* LaCo₈Si₅ (space group I4/mcm): DFT-r2SCAN volume 12.5 Å³ per atom
* Ti₄Fe (space group I4/mmm): DFT-r2SCAN volume 15.4 Å³ per atom